## ordered SnS₀.₅Se₁.₅ (space group P2₁/m, No. 11), ultrathin sheet, 1-layer slab
PBE+D3(BJ) results
reciprocal of the direction-averaged inverse hole effective mass: 0.353 mₑ

## Y2Ga2AlN5 (space group Cm)
PBEsol results
reciprocal of the direction-averaged inverse hole effective mass: 0.564 mₑ

## Mo1 S1 Se5 Te2 W3 (space group Pm, No. 6)
PBE+D3(BJ) results
reciprocal of the direction-averaged inverse hole effective mass: 0.992 mₑ
ΔH_mix relative to W₃MoS₆Te₂ (Pm) and W₃MoSe₆Te₂ (Pm): 5.647 meV atom⁻¹

## 3R-molybdenum(IV) selenide, ultrathin sheet, 4-layer slab
optB88-vdW results
reciprocal of the direction-averaged inverse hole effective mass: 0.963 mₑ

## AgInGe2O6 (space group R-3)
PBEsol results
remark: doubtful
reciprocal of the direction-averaged inverse hole effective mass: 2.551 mₑ

## Br3 Cl1 Hf2 N4 Ti2 (space group Pm, No. 6)
optB88-vdW results
remark: doubtful
reciprocal of the direction-averaged inverse hole effective mass: 0.524 mₑ

## Ge2 O8 Si1 Sn1 (space group Immm, No. 71)
optB88-vdW results
reciprocal of the direction-averaged inverse hole effective mass: 1.385 mₑ
ΔH_mix relative to SnGeO₄ (Cmmm) and SiGeO₄ (Cmmm): 37.66 meV atom⁻¹

## YSc2In3AlGaN8 (space group Cm)
PBE results
remark: doubtful
reciprocal of the direction-averaged inverse hole effective mass: 0.634 mₑ

## Na4MgTe2BrCl (space group I4mm)
PBE results
reciprocal of the direction-averaged inverse hole effective mass: 0.536 mₑ
Hill-averaged shear modulus GH: 11.79 GPa
VRH-averaged elastic modulus E: 29.33 GPa
Γ-point frequency of the computational cell's topmost phonon branch: 265.9 cm⁻¹

## SiGe3N4O2 (space group P1)
LDA results
remark: doubtful
reciprocal of the direction-averaged inverse hole effective mass: 2.314 mₑ

## S4 Se2 Sn3 (space group C2/m, No. 12)
rVV10 results
remark: doubtful
reciprocal of the direction-averaged inverse hole effective mass: 0.599 mₑ

## Al2 Ga1 O6 Sc1 (space group R3, No. 146)
PBE results
reciprocal of the direction-averaged inverse hole effective mass: 1.701 mₑ
ΔH_mix relative to Al₃GaO₆ (R3) and Sc₃GaO₆ (R3): 34.74 meV atom⁻¹

## Sb3Ga3Se6TeS2, sheet
GLLB-SC results
reciprocal of the direction-averaged inverse hole effective mass: 0.398 mₑ

## Cd1 Li2 S4 Sn1 (space group Pmn2₁, No. 31)
r2SCAN results
reciprocal of the direction-averaged inverse hole effective mass: 0.689 mₑ

## ScAlSi2O7 (space group C2)
WC results
reciprocal of the direction-averaged inverse hole effective mass: 2.401 mₑ

## Al1 Cs2 Ga1 S4 (space group C2, No. 5)
SCAN results
reciprocal of the direction-averaged inverse hole effective mass: 2.063 mₑ